[an optimally tuned hybrid (PBE-based, with a spin-orbit correction)] NaBiTe2 in R-3m, rhombohedral: calculated Eg^dir − Eg (optimally tuned hybrid) = 0.11 eV